Calculated properties

We ran RPBE on S at the Σ11 (332)[1-10] symmetric tilt grain boundary in bcc Mo (A = 0.93 nm² per solute) (remark: the same calculation in r2SCAN missed its lab check) and found that its segregation energy at the most stable site, relative to a substitutional site in bulk Mo (negative = favorable segregation) is -1.96 eV.
When gaseous GeH4 (name: germane) is calculated with B2GP-PLYP-D3(BJ)//ωB97X-D3(BJ), the vertical IP is 12.30 eV.
When the reaction HfCp(NMe2)3 → C11H22HfN3* + H* (by C-H scission; HfCp(NMe2)3 = (cyclopentadienyl)tris(dimethylamido)hafnium) at a full inhibitor layer of butanal (bound by butanal → C4H7O* + ½ H2; 4.0 per nm²), less one molecule per cell, on clean (110) surface of tungsten (1.48 nm² surface unit cell, gas-phase pressure of 10 Pa) is calculated with transition-state theory on optB88-vdW//r2SCAN+rVV10 (remark: not checked against measurements; with estimated vibrations), the Arrhenius activation energy of the reaction from the adsorbed state at 250 °C is 0.50 eV, the common logarithm of the forward reaction rate coefficient (per second, from the adsorbed state) at 250 °C is 3.4 and the base-10 logarithm of the reactive sticking coefficient, 250 °C is -5.7.
We ran r2SCAN meta-GGA on HfO2 (P21/c) (baddeleyite structure, axes a < b < c, β = 100°, in biaxial tension in (100), equal strains in the plane, free along its normal) and found that its dilatation (V − V_0)/V_0 at ε_biaxial = 0.8% is 1.0 %, its dilatation (V − V_0)/V_0 at ε_biaxial = 2% is 2.5 %, its dilatation (V − V_0)/V_0 at ε_biaxial = 3% is 3.7 %, its dilatation (V − V_0)/V_0 at ε_biaxial = 4% is 5.1 %, its dilatation (V − V_0)/V_0 at ε_biaxial = 4.8% is 6.3 % and its dilatation (V − V_0)/V_0 at ε_biaxial = 5% is 6.6 %.
When AlMe2Cl adsorbed on α-cristobalite SiO2(101) with 4.9 F per nm² (coverage 0.61 × 10¹⁴ cm⁻², molecular state) is calculated with r2SCAN+rVV10, the Bader net charge on the adsorbed molecule or its fragments is 0.05 e and the VL shift upon adsorption is 0.09 eV.
When an O atom (bonded to 4 In; 2.36 Å from the defect) at an O vacancy (charge +2; the missing O was bonded to 4 In; nearest metals In at 2.4 Å, Ga at 2.4 Å, In at 2.6 Å, In at 2.7 Å and In at 2.7 Å) in amorphous In-Ga-Zn oxide (In:Ga:Zn = 3:1:1) is calculated with HSE06 on r2SCAN geometries (remark: such values missed their lab check; a learned potential made the glass; the structure isn't a minimum in HSE06), the ¹⁷O quadrupolar coupling constant C_Q is -3.65 MHz.
When gaseous Ta(OEt)5 (name: pentaethoxotantalum) is calculated with ωB97M-V//ωB97X-D3(BJ), the O(2p) character of the hole left by vertical ionisation is 76 %, the H(1s) character of the hole left by vertical ionisation is 11 %, the C(2p) character of the hole left by vertical ionisation is 10 % and the RMS radius of the orbital vacated by vertical ionization is 2.0 angstrom.
We ran r2SCAN meta-GGA on the F_i defect in zinc blende GeSi (No. 216) and found that its QTAIM charge of the F atom with the defect in the +1 charge state is -0.90 e and its QTAIM charge of the F atom with the defect in the -1 charge state is -0.91 e.
We ran r2SCAN+rVV10 on the etch step (*Ge)2(*GeH)GeF + HF(g) + H2O(g) → (*Ge)(*GeH)GeF2 + *GeH + H2O(g) (HF breaking the Ge-Ge back bond, with H2O as the proton's relay) on hydrogen-passivated Ge(100)-2×1 surface with one hydrogen atom on each dimer atom (simulation cell of 1.28 nm²) (remark: its k-points omit Γ, so the gap may be too wide) and found that its energy of the highest occupied state of the initial slab, referenced to vacuum is -5.22 eV, its vacuum-referenced lowest unoccupied eigenvalue of the slab prior to the step is -3.83 eV and its highest occupied energy level of the slab relative to vacuum after the reaction step and removal of any gaseous product is -5.47 eV.
We ran ωB97M-V with measured sublimation enthalpies and rev-vdW-DF2's formation energy of the solid on PtF6(g) + 5/6 Si3H8(g) → PtSi(s) + 3/2 SiF4(g) + 10/3 H2(g) (remark: this method missed its lab check) and found that its reaction enthalpy at 298 K is -21.06 eV.
When an O atom (bonded to 3 In and 1 Ga; 2.82 Å from the defect) at an O vacancy holding one H (charge -1; as H on metal; the missing O was bonded to 1 In and 2 Ga; nearest metals Ga at 1.9 Å, Ga at 2.1 Å, In at 2.2 Å, In at 3.5 Å and Ga at 3.7 Å) in amorphous oxide of In and Ga in the atomic ratio 1:1 is calculated with LAK on r2SCAN geometries (remark: such values missed their lab check; a learned potential made the glass; metals trap two of the electrons, and in HSE06 such forms are almost never as stable as charge +1), the ¹⁷O quadrupolar coupling constant C_Q is 2.77 MHz.
We ran ωB97M-V//ωB97X-D3(BJ) on the appearance of H⁺ from gaseous GeH3(OH) under electron impact (co-products: GeH2(OH) + 2 e⁻) (remark: not checked against measurements) and found that its thermochemical reaction threshold ΔE(0 K) is 16.93 eV.
We ran B3LYP-D4/C-PCM on the fourth transition state in the aqueous cleavage of the B-O bond of B(OH)F-OSi(OH)3 (a cluster model of borosilicate glass) by water (3 further explicit waters, in pure water, associative path; at this point: B-O breaks) and found that its distance between the central B and the leaving O is 1.912 angstrom and its magnitude of the imaginary vibrational frequency is 203 1/cm.
We ran r2SCAN meta-GGA on diffusion of the interstitial H along the Σ5 (210)[001] symmetric tilt grain boundary in L12 Al3Sc (remark: not checked against measurements) and found that its activation energy for migration along [001] is 0.40 eV, its activation energy for migration along [1-20] is 0.49 eV, its migration barrier along the easiest direction, referenced to bulk is 0.24 eV and its migration barrier in the easiest direction minus the bulk's, plus the segregation energy is -0.23 eV.
When the O_i defect in InAs is calculated with HSE06 hybrid DFT, the r_min(O–As), charge state q = 0 is 1.76 angstrom.
We ran PBEsol ΔSCF on r2SCAN+rVV10 geometries on a C atom (in CHO2; bonded to H and 2 O) of reacted HCOOH (split into CHO2 (on Si) and H (on Si)) on bare Si(100) slab with p(2×2) dimer buckling (surface concentration Γ = 0.85 nm⁻²) (remark: not checked against measurements; other products may be lower; less sure, as electrons probably drifted into a level that the hole pulls down) and found that its C 1s XPS peak shift on the binding-energy scale (zero at C bonded to H and 2 O in gas-phase HCOOH) is -2.84 eV.